First-principles data

crystal; space group; case; functional; remark; highest phonon wavenumber at q = 0 (without LO–TO splitting) [cm-1]
WHfMo2S8; P-6m2; -; HSE06+D3(BJ); without LO-TO splitting; 487
BiAsSe2Te; P21/m; at 3 GPa; r2SCAN+D3(BJ); without LO-TO splitting; 224
SnF3; C2/m; -; rVV10; without LO-TO splitting; 485
PNO; Cc; -; HSE06; without LO-TO splitting; 1339